Calculated properties

| crystal | case | functional | remark | result |
|---|---|---|---|---|
| isolated system of one neutral scandium atom and one neutral indium atom | lowest state found, E(AB) − E(A) − E(B) | scalar-relativistic r2SCAN | not checked against measurements | interaction potential at an internuclear distance of 2.2 Å 0.494 eV; interaction potential at an internuclear distance of 2.4 Å -0.686 eV; interaction potential at an internuclear distance of 2.6 Å -1.226 eV |
| isolated system of one neutral carbon atom and one neutral tungsten atom | lowest state found, E(AB) − E(A) − E(B) | scalar-relativistic LDA | not checked against measurements; lacks spin-orbit coupling, which matters here | interaction potential at an internuclear distance of 1.4 Å -3.595 eV; interaction potential at an internuclear distance of 1.5 Å -5.766 eV |
| isolated system of one neutral zinc atom and one neutral ruthenium atom | lowest state found, E(AB) − E(A) − E(B) | scalar-relativistic LDA | not checked against measurements | interaction potential at an internuclear distance of 0.7 Å 585.6 eV; interaction potential at an internuclear distance of 0.8 Å 343.6 eV; interaction potential at an internuclear distance of 0.9 Å 210.3 eV; interaction potential at an internuclear distance of 1 Å 130.9 eV; interaction potential at an internuclear distance of 1.1 Å 81.69 eV; interaction potential at an internuclear distance of 1.2 Å 51.05 eV |
| isolated system of one neutral silver atom and one neutral gold atom | lowest state found, E(AB) − E(A) − E(B) | scalar-relativistic LDA | not checked against measurements | interaction potential at an internuclear distance of 1.5 Å 31.08 eV; interaction potential at an internuclear distance of 1.6 Å 18.89 eV; interaction potential at an internuclear distance of 1.8 Å 5.532 eV; interaction potential at an internuclear distance of 2 Å -0.064 eV; interaction potential at an internuclear distance of 2.2 Å -2.178 eV; interaction potential at an internuclear distance of 2.4 Å -2.765 eV |
| an isolated pair of neutral B and In atoms | lowest electronic state found, relative to the separate atoms | scalar-relativistic MP2 | not checked against measurements | interaction potential at an internuclear distance of 0.9 Å 68.60 eV; interaction potential at an internuclear distance of 1 Å 44.18 eV; interaction potential at an internuclear distance of 1.1 Å 28.97 eV; interaction potential at an internuclear distance of 1.2 Å 19.01 eV; interaction potential at an internuclear distance of 1.3 Å 12.25 eV; interaction potential at an internuclear distance of 1.4 Å 7.567 eV |
| isolated system of one neutral iron atom and one neutral osmium atom | lowest state found, E(AB) − E(A) − E(B) | scalar-relativistic MP2 | not checked against measurements; lacks spin-orbit coupling, which matters here; less sure, as one determinant describes the pair poorly; far from CCSD(T), as second order isn't enough | interaction potential at an internuclear distance of 1.4 Å 10.43 eV; interaction potential at an internuclear distance of 1.5 Å 3.570 eV; interaction potential at an internuclear distance of 1.6 Å 0.204 eV |
| isolated system of one neutral carbon atom and one neutral strontium atom | lowest state found, E(AB) − E(A) − E(B) | scalar-relativistic LDA | not checked against measurements | interaction potential at an internuclear distance of 0.125 Å 10654.3 eV; interaction potential at an internuclear distance of 0.15 Å 7681.0 eV; interaction potential at an internuclear distance of 0.2 Å 4451.0 eV; interaction potential at an internuclear distance of 0.25 Å 2879.2 eV; interaction potential at an internuclear distance of 0.3 Å 1953.3 eV; interaction potential at an internuclear distance of 0.35 Å 1344.9 eV |
| isolated system of one neutral cesium atom and one neutral mercury atom | lowest state found, E(AB) − E(A) − E(B) | scalar-relativistic MP2 | not checked against measurements | interaction potential at an internuclear distance of 2.8 Å 0.975 eV; interaction potential at an internuclear distance of 3 Å 0.510 eV; interaction potential at an internuclear distance of 3.25 Å 0.196 eV; interaction potential at an internuclear distance of 3.5 Å 0.046 eV; interaction potential at an internuclear distance of 3.75 Å -0.020 eV |
| isolated system of one neutral potassium atom and one neutral tantalum atom | lowest state found, E(AB) − E(A) − E(B) | scalar-relativistic PBE0 | not checked against measurements; lacks spin-orbit coupling, which matters here | interaction potential at an internuclear distance of 1.6 Å 12.79 eV; interaction potential at an internuclear distance of 1.8 Å 5.809 eV; interaction potential at an internuclear distance of 2 Å 2.745 eV; interaction potential at an internuclear distance of 2.2 Å 1.299 eV; interaction potential at an internuclear distance of 2.4 Å 0.357 eV; interaction potential at an internuclear distance of 2.6 Å -0.209 eV |
| an isolated pair of neutral Na and La atoms | lowest electronic state found, relative to the separate atoms | scalar-relativistic ωB97M-V | not checked against measurements | interaction potential at an internuclear distance of 1.1 Å 72.19 eV; interaction potential at an internuclear distance of 1.2 Å 51.65 eV; interaction potential at an internuclear distance of 1.3 Å 37.57 eV; interaction potential at an internuclear distance of 1.4 Å 27.44 eV; interaction potential at an internuclear distance of 1.5 Å 20.03 eV; interaction potential at an internuclear distance of 1.6 Å 14.32 eV |
| isolated system of one neutral vanadium atom and one neutral manganese atom | lowest state found, E(AB) − E(A) − E(B) | scalar-relativistic PBE0 | not checked against measurements | interaction potential at an internuclear distance of 0.2 Å 10692.6 eV; interaction potential at an internuclear distance of 0.25 Å 6553.7 eV; interaction potential at an internuclear distance of 0.3 Å 4190.7 eV; interaction potential at an internuclear distance of 0.35 Å 2809.0 eV; interaction potential at an internuclear distance of 0.4 Å 1972.0 eV; interaction potential at an internuclear distance of 0.45 Å 1437.8 eV |
| isolated system of one neutral sodium atom and one neutral yttrium atom | lowest state found, E(AB) − E(A) − E(B) | scalar-relativistic Hartree-Fock | not checked against measurements | interaction potential at an internuclear distance of 0.5 Å 903.3 eV; interaction potential at an internuclear distance of 0.6 Å 516.7 eV; interaction potential at an internuclear distance of 0.7 Å 301.6 eV; interaction potential at an internuclear distance of 0.8 Å 186.8 eV; interaction potential at an internuclear distance of 0.9 Å 123.2 eV; interaction potential at an internuclear distance of 1 Å 85.08 eV |
| an isolated pair of neutral Mg and Zr atoms | lowest electronic state found, relative to the separate atoms | scalar-relativistic MP2 | not checked against measurements; less sure, as one determinant describes the pair poorly | interaction potential at an internuclear distance of 2.4 Å 0.917 eV |
| isolated system of one neutral selenium atom and one neutral cesium atom | lowest state found, E(AB) − E(A) − E(B) | scalar-relativistic PBE0 | not checked against measurements | interaction potential at an internuclear distance of 2.2 Å 0.388 eV; interaction potential at an internuclear distance of 2.4 Å -1.295 eV; interaction potential at an internuclear distance of 2.6 Å -2.106 eV |
| isolated system of one neutral boron atom and one neutral tungsten atom | lowest state found, E(AB) − E(A) − E(B) | scalar-relativistic CCSD(T) | not checked against measurements; lacks spin-orbit coupling, which matters here | interaction potential at an internuclear distance of 1.3 Å 6.876 eV; interaction potential at an internuclear distance of 1.4 Å 2.750 eV; interaction potential at an internuclear distance of 1.5 Å 0.246 eV; interaction potential at an internuclear distance of 1.6 Å -1.268 eV; interaction potential at an internuclear distance of 1.8 Å -2.466 eV |
| isolated system of one neutral arsenic atom and one neutral ruthenium atom | lowest state found, E(AB) − E(A) − E(B) | scalar-relativistic MP2 | not checked against measurements; far from CCSD(T), as second order isn't enough | interaction potential at an internuclear distance of 1.5 Å 10.74 eV; interaction potential at an internuclear distance of 2 Å -3.916 eV |
| isolated system of one neutral manganese atom and one neutral indium atom | lowest state found, E(AB) − E(A) − E(B) | scalar-relativistic LDA | not checked against measurements | interaction potential at an internuclear distance of 0.3 Å 7852.9 eV; interaction potential at an internuclear distance of 0.35 Å 5283.5 eV; interaction potential at an internuclear distance of 0.4 Å 3685.5 eV; interaction potential at an internuclear distance of 0.45 Å 2659.0 eV; interaction potential at an internuclear distance of 0.5 Å 1958.6 eV; interaction potential at an internuclear distance of 0.6 Å 1048.6 eV |
| isolated system of one neutral magnesium atom and one neutral calcium atom | lowest state found, E(AB) − E(A) − E(B) | scalar-relativistic PBE0 | not checked against measurements | interaction potential at an internuclear distance of 0.4 Å 1119.5 eV; interaction potential at an internuclear distance of 0.45 Å 810.6 eV; interaction potential at an internuclear distance of 0.5 Å 596.1 eV; interaction potential at an internuclear distance of 0.6 Å 344.1 eV; interaction potential at an internuclear distance of 0.7 Å 216.4 eV; interaction potential at an internuclear distance of 0.8 Å 146.4 eV |
| an isolated pair of neutral F and Lu atoms | lowest electronic state found, relative to the separate atoms | scalar-relativistic CCSD(T) | not checked against measurements | interaction potential at an internuclear distance of 1.1 Å 30.78 eV; interaction potential at an internuclear distance of 1.2 Å 16.40 eV; interaction potential at an internuclear distance of 1.3 Å 7.017 eV; interaction potential at an internuclear distance of 1.4 Å 0.907 eV; interaction potential at an internuclear distance of 1.5 Å -2.971 eV; interaction potential at an internuclear distance of 1.6 Å -5.319 eV |
| isolated system of one neutral phosphorus atom and one neutral chromium atom | lowest state found, E(AB) − E(A) − E(B) | scalar-relativistic CCSD(T) | not checked against measurements | interaction potential at an internuclear distance of 0.5 Å 762.4 eV; interaction potential at an internuclear distance of 0.6 Å 451.3 eV; interaction potential at an internuclear distance of 0.7 Å 283.0 eV; interaction potential at an internuclear distance of 0.8 Å 173.2 eV; interaction potential at an internuclear distance of 0.9 Å 104.4 eV; interaction potential at an internuclear distance of 1 Å 63.84 eV |
| isolated system of one neutral fluorine atom and one neutral krypton atom | lowest state found, E(AB) − E(A) − E(B) | scalar-relativistic PBE0 | not checked against measurements | interaction potential at an internuclear distance of 0.15 Å 10735.3 eV; interaction potential at an internuclear distance of 0.2 Å 6246.9 eV; interaction potential at an internuclear distance of 0.25 Å 3997.8 eV; interaction potential at an internuclear distance of 0.3 Å 2634.0 eV; interaction potential at an internuclear distance of 0.35 Å 1792.6 eV; interaction potential at an internuclear distance of 0.4 Å 1259.4 eV |
| isolated system of one neutral barium atom and one neutral lead atom | lowest state found, E(AB) − E(A) − E(B) | scalar-relativistic ωB97M-V | not checked against measurements | interaction potential at an internuclear distance of 0.4 Å 9525.7 eV; interaction potential at an internuclear distance of 0.45 Å 6708.9 eV; interaction potential at an internuclear distance of 0.5 Å 4882.7 eV; interaction potential at an internuclear distance of 0.6 Å 2713.1 eV; interaction potential at an internuclear distance of 0.7 Å 1582.5 eV; interaction potential at an internuclear distance of 0.8 Å 974.1 eV |
| isolated system of one neutral iron atom and one neutral mercury atom | lowest state found, E(AB) − E(A) − E(B) | scalar-relativistic Hartree-Fock | not checked against measurements | interaction potential at an internuclear distance of 2.4 Å 1.384 eV; interaction potential at an internuclear distance of 2.6 Å 0.811 eV |
| an isolated pair of neutral K and Ru atoms | lowest electronic state found, relative to the separate atoms | scalar-relativistic ωB97M-V | not checked against measurements | interaction potential at an internuclear distance of 0.25 Å 8845.7 eV; interaction potential at an internuclear distance of 0.3 Å 5879.8 eV; interaction potential at an internuclear distance of 0.35 Å 4044.8 eV; interaction potential at an internuclear distance of 0.4 Å 2804.9 eV; interaction potential at an internuclear distance of 0.45 Å 2012.7 eV; interaction potential at an internuclear distance of 0.5 Å 1484.8 eV |
| isolated system of one neutral beryllium atom and one neutral barium atom | lowest state found, E(AB) − E(A) − E(B) | scalar-relativistic CCSD(T) | not checked against measurements | interaction potential at an internuclear distance of 0.4 Å 912.1 eV; interaction potential at an internuclear distance of 0.45 Å 682.9 eV; interaction potential at an internuclear distance of 0.6 Å 309.9 eV; interaction potential at an internuclear distance of 0.7 Å 193.1 eV; interaction potential at an internuclear distance of 0.8 Å 126.8 eV; interaction potential at an internuclear distance of 0.9 Å 86.84 eV |
| isolated system of one neutral osmium atom and one neutral gold atom | lowest state found, E(AB) − E(A) − E(B) | scalar-relativistic r2SCAN | not checked against measurements | interaction potential at an internuclear distance of 1 Å 323.6 eV; interaction potential at an internuclear distance of 1.1 Å 200.1 eV |
| isolated system of one neutral sulfur atom and one neutral technetium atom | lowest state found, E(AB) − E(A) − E(B) | scalar-relativistic MP2 | not checked against measurements | interaction potential at an internuclear distance of 1.3 Å 23.10 eV; interaction potential at an internuclear distance of 1.4 Å 12.53 eV; interaction potential at an internuclear distance of 1.5 Å 5.731 eV; interaction potential at an internuclear distance of 1.6 Å 1.507 eV; interaction potential at an internuclear distance of 1.8 Å -2.586 eV; interaction potential at an internuclear distance of 2 Å -3.931 eV |
| isolated system of one neutral helium atom and one neutral rhenium atom | lowest state found, E(AB) − E(A) − E(B) | scalar-relativistic PBE0 | not checked against measurements; lacks spin-orbit coupling, which matters here | interaction potential at an internuclear distance of 2 Å 0.885 eV; interaction potential at an internuclear distance of 2.2 Å 0.565 eV; interaction potential at an internuclear distance of 2.4 Å 0.355 eV; interaction potential at an internuclear distance of 2.6 Å 0.217 eV; interaction potential at an internuclear distance of 2.8 Å 0.129 eV; interaction potential at an internuclear distance of 3 Å 0.073 eV |
| an isolated pair of neutral As and Xe atoms | lowest electronic state found, relative to the separate atoms | scalar-relativistic r2SCAN | not checked against measurements | interaction potential at an internuclear distance of 1.3 Å 68.25 eV; interaction potential at an internuclear distance of 1.4 Å 47.42 eV; interaction potential at an internuclear distance of 1.5 Å 32.92 eV; interaction potential at an internuclear distance of 1.6 Å 22.81 eV; interaction potential at an internuclear distance of 1.8 Å 10.96 eV; interaction potential at an internuclear distance of 2 Å 5.393 eV |
| isolated system of one neutral chlorine atom and one neutral lead atom | lowest state found, E(AB) − E(A) − E(B) | scalar-relativistic PBE0 | not checked against measurements; lacks spin-orbit coupling, which matters here | interaction potential at an internuclear distance of 1 Å 166.6 eV; interaction potential at an internuclear distance of 1.1 Å 110.3 eV; interaction potential at an internuclear distance of 1.2 Å 73.71 eV; interaction potential at an internuclear distance of 1.3 Å 49.03 eV; interaction potential at an internuclear distance of 1.4 Å 32.04 eV; interaction potential at an internuclear distance of 1.5 Å 20.27 eV |
| isolated system of one neutral hydrogen atom and one neutral krypton atom | lowest state found, E(AB) − E(A) − E(B) | scalar-relativistic PBE0 | not checked against measurements | interaction potential at an internuclear distance of 2 Å 0.479 eV; interaction potential at an internuclear distance of 2.2 Å 0.273 eV; interaction potential at an internuclear distance of 2.4 Å 0.154 eV; interaction potential at an internuclear distance of 2.6 Å 0.085 eV |
| isolated system of one neutral argon atom and one neutral lead atom | lowest state found, E(AB) − E(A) − E(B) | scalar-relativistic LDA | not checked against measurements; lacks spin-orbit coupling, which matters here | interaction potential at an internuclear distance of 1.6 Å 18.26 eV; interaction potential at an internuclear distance of 1.8 Å 8.448 eV; interaction potential at an internuclear distance of 2 Å 3.739 eV; interaction potential at an internuclear distance of 2.2 Å 1.497 eV; interaction potential at an internuclear distance of 2.4 Å 0.461 eV; interaction potential at an internuclear distance of 2.6 Å 0.015 eV |